- Y12Ni5Ga (space group Immm): DFT-r2SCAN DOS at E_F 0.92 per eV per atom
- TlGa2PaCl8 (space group P2/m): r2SCAN + SOC VB spin splitting 0.00 meV, linear spin-splitting coefficient for holes 0.00 eV Å, conduction-band spin splitting 0.00 meV, SOC-induced spin-splitting parameter α (conduction band) 0.00 eV Å
- Rb3SrCa2Cl9 (space group P-3m1): r2SCAN+rVV10 shifted to the HSE06 gap E_onset (direct absorption, α = 1/μm) 6.52 eV, computed absorption onset relative to the band gap 0.28 eV, E_onset (direct absorption, α = 10/μm) 7.32 eV, absorption coefficient at 589 nm from direct transitions 0.00 per μm, ideal solar cell efficiency η (thickness L = 0.5 μm, direct absorption) 0.0 %
- Ni2UO2(PO4)2 (space group C2/m): r2SCAN+U energy separation to the next valence band of the same spin 0.13 eV
- SrNiGa3 (space group Cmcm): DFT-r2SCAN reflectance dip wavelength 440 nm, dip reflectivity R_dip 45 %
- ZrTaAlC (space group P-6m2): DFT-r2SCAN average interband dielectric loss factor ε″ over the 800–2500 nm band 30
- B2 FeSi: DFT-r2SCAN lightness in the CIE L*a*b* color space 75, CIELAB a* -6, CIELAB b* (+ yellow, − blue) 4, colour coordinate C* (CIELAB) 7
- Ti4Nb5In2 (space group C2/m): DFT-r2SCAN electric field gradient V_zz at In 7.77 ×10²¹ V/m², electric field gradient asymmetry η at the indium nucleus 0.42, unsigned quadrupole coupling constant (QCC) of In 145 MHz, highest-frequency In NQR line 23.8 MHz
- RbTlB2Br8 (space group R-3): r2SCAN shifted to the HSE06 gap + SOC E_onset (direct absorption, α = 1/μm) 4.96 eV, computed absorption onset relative to the band gap 0.08 eV, E_onset (direct absorption, α = 10/μm) 5.14 eV, absorption coefficient at 589 nm from direct transitions 0.00 per μm, ideal solar cell efficiency η (thickness L = 0.5 μm, direct absorption) 0.0 %
- Rh2IrPt6 (space group P-1): DFT-r2SCAN electric field gradient V_zz at Rh 0.30 ×10²¹ V/m², electric field gradient asymmetry η at the rhodium nucleus 0.58
- HfMnPt6 (space group P4/mmm): DFT-r2SCAN unsigned quadrupole coupling constant (QCC) of Mn 3.87 MHz, highest-frequency Mn NQR line 1.16 MHz
- C10H10N4OS (space group P-1): r2SCAN+rVV10 VB1–VB2 splitting 0.16 eV
- C15H17BrO3S (space group P-1): DFT-HSE06 computed band gap 4.29 eV
- PtSnO4 (space group Cmmm): DFT-r2SCAN conduction-band effective mass 0.30 m₀
- K2CuBr5 (space group I4mm): r2SCAN+rVV10 ab-plane hole mass 1.2 m₀, effective hole mass along the crystallographic c axis 2.0 m₀
- Y2CoGe3 (space group Cm): DFT-r2SCAN unscreened Drude plasma energy 2.84 eV, lowest bare plasma energy over all polarisations 2.27 eV, position of the lowest plasmon resonance 16.01 eV, solar absorptance α_s (opaque) 45 %, T_lum (film thickness 10 nm) 24 %, spectral extent of optical hyperbolicity 0.00 eV
- PdCu4Zn4 (space group I4/mmm): DFT-r2SCAN volume-normalized absorption cross section of a small nanosphere in water (400–700 nm) 26 μm²/μm³, volume-normalized absorption cross section of a small nanosphere in water (700–1350 nm) 1.0 μm²/μm³
- Ba3Au (space group P4/mmm): DFT-r2SCAN μ_0M 0.010 T, spin polarization of the density of states at the Fermi level 4 %
- Sr2MgNbO6 (space group Fm-3m): DFT-r2SCAN enthalpy of formation -2.93 eV per atom
- C12H7Cl3 (space group P-1): r2SCAN+rVV10 electron occupation of the 2p subshell per carbon atom 3.0, electron occupation of the 1s subshell per hydrogen atom 0.7, mean energy of the filled hydrogen 1s states measured from the valence band edge -5.79 eV, electron occupation of the 3p subshell per chlorine atom 5.1, mean energy of the filled chlorine 3p states measured from the valence band edge -3.59 eV
- BiAl2BO6 (space group C2/c): DFT-r2SCAN electric field gradient V_zz at Bi -29.2 ×10²¹ V/m², electric field gradient asymmetry η at the bismuth nucleus 0.60, unsigned quadrupole coupling constant (QCC) of Bi 298 MHz, highest-frequency Bi NQR line 48.1 MHz, electric field gradient V_zz at Al 3.25 ×10²¹ V/m², electric field gradient asymmetry η at the aluminum nucleus 0.29
- Ba2Ca2SbAsO (space group I4mm): r2SCAN+rVV10 ab-plane effective electron mass 0.16 m₀, m_e*[001] 1.2 m₀
- LaPd5P (space group P4/mmm): DFT-r2SCAN unscreened Drude plasma energy 3.42 eV, lowest bare plasma energy over all polarisations 3.29 eV, position of the lowest plasmon resonance 21.54 eV, solar absorptance α_s (opaque) 49 %, T_lum (film thickness 10 nm) 22 %, spectral extent of optical hyperbolicity 0.00 eV
- ordered Cu3Ta0.5Nb0.5S4 (space group P-4m2): DFT-r2SCAN mean Bader effective charge Q_B of Cu 0.48 e, mean Bader effective charge Q_B of Ta 1.86 e, mean Bader effective charge Q_B of Nb 1.72 e, mean Bader effective charge Q_B of S -0.81 e
- Y2Rh3Sn5 (space group Cmc21): DFT-r2SCAN volume-normalized absorption cross section of a small nanosphere in water (400–700 nm) 14 μm²/μm³, volume-normalized absorption cross section of a small nanosphere in water (700–1350 nm) 6.6 μm²/μm³
- Ti8CN7 (space group Fm-3m): DFT-r2SCAN free-carrier plasma frequency 5.83 eV, v_F,rms 5.70 ×10⁵ m/s, product of resistivity and mean free path 8.78 ×10⁻¹⁶ Ω m²
- LiSbTeO6 (space group P-31c): DFT-r2SCAN conduction-band effective mass 0.45 m₀
- MgAg3Au2 (space group Cmmm): DFT-r2SCAN electron occupation of the 4d subshell per silver atom 9.9, occupied Ag 4d band center relative to the Fermi level -4.94 eV, electron occupation of the 5d subshell per gold atom 9.8, occupied Au 5d band center relative to the Fermi level -4.55 eV
- BiCuW2O8 (space group P-1): DFT-r2SCAN m_h* (16° from b) 2.7 m₀, m_h at 16° to the (100) plane normal 4.4 m₀, hole effective mass at 8° from the c* axis 25 m₀
- Y2Pd (space group Pnma): DFT-r2SCAN enthalpy of formation -0.62 eV per atom
- AgZrTeO6 (space group C2/c): DFT-r2SCAN effective mass of electrons at an angle of 17° to [101] 1.3 m₀, conduction-band effective mass along b 2.6 m₀, effective mass of electrons at an angle of 16° to [10−1] 11 m₀
- C12H24MgO2 (space group P-1): DFT-HSE06 computed direct band gap 4.73 eV, computed band gap with SOC 4.67 eV